| Formula | Symmetry | Case | Method | Result |
|---|---|---|---|---|
| PbGaLaCa | Amm2, #38 | - | HSE | DOS within ~0.2 eV of E_F 0.398 states/eV per atom; ⟨v_F⟩ 4.201 10⁵ m/s; Hill shear modulus 29.98 GPa; E_VRH 74.33 GPa; ν_VRH 0.239; longitudinal acoustic velocity (polycrystalline average) 3.742 km/s |
| Al₂Cu₃CoHf₂ | P3m1, #156 | +1.6% [112̄0] uniaxial strain | GAM | DOS within ~0.2 eV of E_F 0.587 states/eV per atom; strain energy E_s 2.177 meV/atom; uniaxial stress (tension positive) 3.045 GPa |
| ZrHfSc₆O₂ | Cm, #8 | - | LDA | DOS within ~0.2 eV of E_F 1.164 states/eV per atom |
| Al₂AgSe₄ | P4̄2m, #111 | in the unit cell of AgAl₂Te₄ | HSE | DOS within ~0.2 eV of E_F 0.780 states/eV per atom; Hill shear modulus 8.62 GPa; E_VRH 20.67 GPa; second-order elastic constant C11 30.29 GPa; second-order elastic constant C12 9.16 GPa; second-order elastic constant C13 3.23 GPa |